Computed values

hydrogen-terminated silicon (100)-(2×1) with one hydrogen atom at each end of every dimer, band of the symmetric C-H stretch of CH3 bonded to O (2 modes per cell) at the reacting site after the step Si-H* + Si(nPr)(OMe)3 → Si-Si(nPr)(OMe)2* + MeOH, slab model with a cell area of 1.2 nm² by DFT-PBEsol (remark: the product may have lower forms) → mean bond length ⟨r⟩ of the stretching bonds 1.109 Å
hydrolytic cleavage of the Si-Si bond of SiF₃-Si(SiH₃)₃ in liquid water (cluster model for Si), 3 additional explicit water molecules, pure water, associative mechanism by LC-ωPBE-D3(BJ)/SMD//B3LYP-D4 (remark: this method missed its lab check) → maximum Gibbs energy rise from the reactants or any minimum to a later transition state at 25 °C 84.7 kJ mol⁻¹, lg(k/s⁻¹) per bond from Eyring theory in pure H2O at 25 °C -2.1
4H-SiC (space group P6₃mc), F incorporated on the C sublattice (F_C), 4H phase, off-center F_C(h) in the -1 charge state by DFT-r2SCAN → smallest eigenvalue of the on-site force-constant matrix of F 3.4 eV/Å², F self-force constant in the principal direction of intermediate stiffness 6.2 eV/Å², on-site force constant of F along the stiffest direction 24.9 eV/Å²
otherwise clean Si(001)-(2×1) with a Ge top layer, reaction GeH2* → GeH* + H* (decomposition of an adsorbed fragment; the group's H moves to a surface Ge atom that is bonded to its site) bridging neighbouring atoms of two dimers in one row (Ge and Ge), 2.36 nm² simulation cell by r²SCAN+rVV10 (remark: not checked against measurements; the reference surface relaxed to a lower form) → reaction energy (negative = exothermic) 0.02 eV, ΔE_r to the product at the lowest-energy site found -0.61 eV
bare Mo(110), reaction [C5H4N]* + Mo(NtBu)2(NMe2)2 → NMe2* + [C5H4N]Mo(NtBu)2(NMe2)* (Mo(NtBu)2(NMe2)2 = bis(tert-butylimido)bis(dimethylamido)molybdenum) at a full inhibitor layer of pyridine (bound by pyridine → C5H4N* + ½ H2; 4.6 per nm²), 1.54 nm² cell, gas at 10 Pa by transition-state theory on r²SCAN+rVV10 (remark: not checked against measurements; from a constrained structure, not a true saddle; the final products' energy is unknown; with estimated vibrations) → log10 of net reaction events per site per second at 150 °C, disregarding competing reactions -57.2, log10 of net reaction events per site per second at 250 °C, disregarding competing reactions -47.5, log10 of net reaction events per site per second at 350 °C, disregarding competing reactions -40.9
aqueous cleavage of the Si-N bond of Si(SiH3)(NH2)2-NHSiH3 (a cluster model of silicon-rich nitride) by water (helped by H3PO4), associative attack at 1 molar etchant, with 3 more water molecules included explicitly by ωB97M-V/C-PCM//B3LYP-D4 (remark: this method missed its lab check; the change with temperature is unreliable; probably overstates the barrier, as another protonated group would leave first; ωB97M-V's Si-N barriers are far below those from measured etch rates) → log10 of the reaction rate per bond in 1/s from the Eyring equation at 80 °C with 1 M etchant 3.3, log10 of the reaction rate per bond in 1/s from the Eyring equation at 160 °C with 1 M etchant 4.9
zinc-blende BN, Sn incorporated on the B sublattice (Sn_B), in the q = +1 charge state by DFT-HSE06 (remark: from a small supercell, whose images affect the defect strongly) → d(Sn–N) for the 4 closest N atoms 1.87 Å, k_stretch(Sn–N) for the 4 nearest N atoms 30.8 eV/Å²
α-Al₂O₃ (surface orientation (0001), no adsorbates), ordered monolayer of the thiol C10H5F17S (R-SH → RS* + H*, R = 1H,1H,2H,2H-perfluorodecyl, H* on a surface anion), molecular coverage 2.04 nm⁻², 2 per periodic cell by rev-vdW-DF2 (remark: not checked against measurements; a surface atom has sunk, which raises the work function, and another form may be as low) → average reaction energy per adsorbate (uncoated surface and gas as reference, negative = favourable) -2.57 eV, grafting energy per unit area from the vapour onto the ungrafted surface (negative = favourable) -5.3 eV/nm²